According to rev-vdW-DF2, AlCl3 on the Al/Sc-terminated (111) surface of Al3Sc at an initial Br coverage of 7.7 atoms nm⁻² (1.16 nm² cell) (remark: a rough estimate, and no saddle) has an adlayer penetration energy, referenced to the gas-phase molecule of 0.67 eV.